Computed values

DFT (r2SCAN) predicts that the (110) surface of chalcopyrite ZnSnP2 (I-42d) (ending in P over ZnSn, from the bulk band edges) has an electron affinity of 4.10 eV. As measured, ZnSnP2 (chalcopyrite, I-42d) has an electron affinity of 4.25 eV.
r2SCAN+rVV10 predicts that the (001) surface of orthorhombic Ag1 Ba1 La1 Se3 (Cmcm) (terminated by half a layer of BaAgSe over Se) has a calculated forbidden gap width at the crystal surface of 1.62 eV.